Simulation summary

crystal  space group  case  theory  remark  result
Na₂TlInF₆  R3, rhombohedral  -  r2SCAN+D4  -  mean clamped-ion dielectric constant 2.358; static refractive index n(0) averaged over directions 1.536; optical birefringence (extraordinary minus ordinary) -0.009
Si₂S₃O  C2, monoclinic  -  GAM  -  mean clamped-ion dielectric constant 4.002; static refractive index n(0) averaged over directions 2.000
Sr₂Ta₂O₇  Cmcm, orthorhombic  strained +3.38% in shear between [100] and [001]  DFT (r2SCAN)  -  mean clamped-ion dielectric constant 4.127; static refractive index n(0) averaged over directions 2.031
CsAlC2S5O  P1  -  DFT (PBEsol)  doubtful  mean clamped-ion dielectric constant 5.178; static refractive index n(0) averaged over directions 2.276
La₃O₄At  P4/mmm, tetragonal  -  AM05  -  mean clamped-ion dielectric constant 5.007; static refractive index n(0) averaged over directions 2.237; optical birefringence (extraordinary minus ordinary) -0.194
Mg₂SnGe₂O₈  C2/m, monoclinic  -  DFT (PBEsol)  -  mean clamped-ion dielectric constant 3.680; static refractive index n(0) averaged over directions 1.919
Li₂BeSiTe₄  I-4, tetragonal  2 GPa  SG4  -  mean clamped-ion dielectric constant 7.386; static refractive index n(0) averaged over directions 2.718; optical birefringence (extraordinary minus ordinary) 0.082
Mg₂SnGeAs₂P₂  C2, monoclinic  -  DFT (PBEsol)  doubtful  mean clamped-ion dielectric constant 10.77; static refractive index n(0) averaged over directions 3.282
Cd₄BeSeTe₄  I-4m2, tetragonal  -  DFT (PBEsol)  doubtful  mean clamped-ion dielectric constant 8.552; static refractive index n(0) averaged over directions 2.924
Sr₂AsCl  R-3m, rhombohedral  -  DFT (r2SCAN)  -  mean clamped-ion dielectric constant 5.024; static refractive index n(0) averaged over directions 2.241
MgB₂S₄  I4/m, tetragonal  -  r2SCAN+D3(BJ)-ATM  -  mean clamped-ion dielectric constant 5.007; static refractive index n(0) averaged over directions 2.238; optical birefringence (extraordinary minus ordinary) 0.229
ScInN2  Pmma  -  DFT (PBEsol)  doubtful  mean clamped-ion dielectric constant 7.479; static refractive index n(0) averaged over directions 2.735
Cd₄SnTe₅  Imm2, orthorhombic  -  DFT (PBEsol)  doubtful  mean clamped-ion dielectric constant 9.578; static refractive index n(0) averaged over directions 3.095
RbGaBr3  C2/m  -  DFT (PBEsol)  -  mean clamped-ion dielectric constant 3.123; static refractive index n(0) averaged over directions 1.767
Mg₂YSbO₆  R-3, rhombohedral  -  EV93  -  mean clamped-ion dielectric constant 3.376; static refractive index n(0) averaged over directions 1.837; optical birefringence (extraordinary minus ordinary) 0.016
Pb₃Zn₃Se₅Te  P3m1, trigonal  -  DFT (PBEsol)  doubtful  mean clamped-ion dielectric constant 9.221; static refractive index n(0) averaged over directions 3.037